First-principles data

ordered Pt2Ge0.2Si0.8 (100) in C2/m, 10.2 Å film | hybrid DFT (HSE06) | work function φ: 5.36 eV